| crystal | space group | system | experiment | method | remark | result |
|---|---|---|---|---|---|---|
| trigonal Bi3Te2Se | P-3m1 | on the lattice of Bi3Te2S | - | PBE+D3(BJ) | - | average nearest-neighbor distance ⟨d_NN⟩ 3.019 Å; average of the 3 shortest interatomic distances from the Se site 2.881 Å |
| TaAl | P-6m2 | - | - | WC | - | average volume per atom 16.9 Å³ per atom |
| cubic LiInTe2 | Fd-3m | - | LiInTe2 (chalcopyrite, I-42d): band gap 1.46 eV | PBE+SOC | - | calculated E_gap 0.00 eV |
| Cd2SnSiO6 | R3 | - | - | r2SCAN meta-GGA | - | average volume per atom 11.6 Å³ per atom |
| monoclinic ordered In0.625Al0.375P0.875As0.125 | Cm | +3% biaxial strain in the (001) plane, other dimensions held | - | PBE0@PBE | - | calculated E_g (direct) 2.291 eV |
| CdZnO2 | Cm | -1% biaxial strain in the (001) plane | - | DFT (PBE) | doubtful: the gap is so narrow that the bands may be crossed or inverted | calculated E_g (direct) 0.061 eV |
| Cu2GaAlO4 | P-3m1 | +1% biaxial strain in the (0001) plane | - | DFT-LDA | - | conduction-band effective mass 0.53 mₑ |
| Cu3Au-type Pt3In | - | +0.8% biaxial strain in the (111) plane | - | DFT (PBE) | - | N(E_F) 0.867 states/eV per atom; average electron speed at the Fermi level 3.700 10⁵ m/s; strain energy 2.076 meV atom⁻¹; mean in-plane stress σ_∥ (positive = tensile) 2.433 GPa |
| rhombohedral ordered ZnS0.75Se0.25 | R3m | - | - | DFT (PBE) | - | average volume per atom 21.0 Å³ per atom |
| cubic Au3Zn | Pm-3m | - | - | DFT (PBEsol) | - | formation energy from the elements -0.13 eV atom⁻¹ |
| SbAl5P3As3 | Cm | - | - | GFN1-xTB (tight binding) | - | compression modulus 75 GPa |
| monoclinic Sn2CO6 | C2 | - | - | DFT (PBE) | doubtful | cell parameter along the c axis 5.946 Å |
| Na3BN2 | P21/c | +0.8% biaxial strain in the (100) plane | - | HSE06@PBE | - | calculated E_gap 2.84 eV |
| tetragonal CuZnO2 | P4/mmm | - | - | MACE-MPA-0 (machine-learned potential) | - | lowest zone-centre optic mode frequency (negative when imaginary) 115.9 1/cm |
| tetragonal Ba2PbSnO6 | P4/mmm | - | - | DFT (PBE) | - | density ρ 7.466 g/cc; average nearest-neighbor distance ⟨d_NN⟩ 2.280 Å; unit-cell parameter a 6.029 Å; cell parameter along the c axis 4.263 Å; average of the 5 shortest interatomic distances from the Sn site 2.087 Å |
| cubic ZnS | - | +0.5% uniaxial strain along [110] | - | WC | - | strain energy 0.137 meV atom⁻¹; σ_uniaxial (tensile > 0) 0.460 GPa |